DFT results

Q: What does r2SCAN+U give for MnCoAs2O6 in C2/c, monoclinic?
A: The heat of formation is -1.44 eV/atom.

Q: What does DFT (r2SCAN) give for HgAg2GeTeSe3 in Cm, monoclinic?
A: The magnetic moment per atom is 0.00 μ_B/atom.

Task: estimate the DFT (r2SCAN) result for a dilute Rh solute in Fe3Co7 in C2/m.
Answer: E_sol(Rh) -0.04 eV, enthalpy of solution of Rh at saturation 0.03 eV and change in crystal volume on incorporating a single rhodium impurity 3.1 Å³

Q: What does DFT (r2SCAN) give for the (103) surface of Ta4MoFe in P4/mmm?
A: The E_vac − EF is 4.69 eV.

Task: estimate the DFT (r2SCAN) result for Ga8O18B4 in Cm, monoclinic.
Answer: self-trapped hole (STH) level above Ev 2.53 eV and self-trapping energy for holes 1.184 eV

Q: What does DFT (r2SCAN) give for LaCuGa2 in Cmmm?
A: The heat of formation is -0.57 eV/atom.

Q: What does r2SCAN+D4 give for BiSe2 in R-3m?
A: The volumetric mass density is 7.31 g cm⁻³, the energy above the convex hull of competing phases is 190 meV per atom and the DOS at the Fermi level is 0.51 per eV per atom.

Task: estimate the hybrid DFT (HSE06) result for calcite-type GaBO3.
Answer: magnetic moment per atom 0.00 μ_B/atom

Task: estimate the DFT (r2SCAN) result for the neutral V(Gd) defect in InGdO3 in Ibca, orthorhombic (in the gadolinium-rich limit).
Answer: formation energy 12.66 eV

Q: What does DFT (r2SCAN) give for a (01-15) slab of Ga2Co15Ce2 in R-3m, rhombohedral?
A: The surface energy is 1.98 J/m^2.

Task: estimate the DFT (r2SCAN) result for CuPd3Er4 in Im-3m, cubic.
Answer: G 37 GPa and Young's modulus 98 GPa

Task: estimate the r2SCAN+rVV10 result for a (101) slab of Bi5Sn2In5 in C2/m, monoclinic.
Answer: surface energy 0.45 J/m^2

Q: What does DFT-PBEsol give for ScO in Pmmn, orthorhombic?
A: The volumetric mass density is 3.58 g cm⁻³, the energy above the convex hull of competing phases is 83 meV per atom and the DOS at the Fermi level is 0.23 per eV per atom.

Q: What does r2SCAN+rVV10 give for a (211) slab of Ga2GeSe in I-42d, tetragonal?
A: The surface energy is 0.81 J/m^2.

Q: What does hybrid DFT (HSE06) give for Sr4V4O11 in Pm?
A: The calculated bandgap is 1.28 eV.

Q: What does r2SCAN+rVV10 give for HfTl2SeS2 in P21/m, monoclinic?
A: The volumetric mass density is 7.80 g cm⁻³, the energy above the convex hull of competing phases is -6 meV per atom and the atomization energy per atom is 4.51 eV/atom.

Q: What does DFT-PBEsol give for NiZrSi2 in Cmcm, orthorhombic?
A: The G is 76 GPa and the Young's modulus is 199 GPa.

Q: What does DFT (r2SCAN) give for the (11-3) surface of Ru2Ir3 in C2/c?
A: The surface energy is 2.88 J/m^2.

Task: estimate the DFT (r2SCAN) result for a (210) slab of PtEr in Pnma, orthorhombic.
Answer: surface energy 1.20 J/m^2

Task: estimate the RPBE result for the (010) surface of Ca3Cu4 in Immm (slab: large).
Answer: ΔE_H (RPBE) -0.21 eV, ΔE_S (RPBE) -2.54 eV and RPBE adsorption energy of H relative to that of S 2.33 eV

Q: What does r2SCANh give for Ti7Mg16SiO32 in C2, monoclinic?
A: The volumetric mass density is 3.57 g cm⁻³ and the energy above the convex hull of competing phases is 22 meV per atom.

Task: estimate the DFT (r2SCAN) result for CrCaF4 in I4/mcm, tetragonal (remark: the magnetic order is undecided).
Answer: magnetic moment per atom 0.67 μ_B/atom

Q: What does DFT (r2SCAN) give for tetragonal KN3 in I4/mcm, tetragonal?
A: The G is 14 GPa and the Young's modulus is 35 GPa.

Task: estimate the DFT (r2SCAN) result for the neutral V(Zn) defect in ZnY2S4 in Pnma, orthorhombic (in the zinc-rich limit).
Answer: formation energy 4.29 eV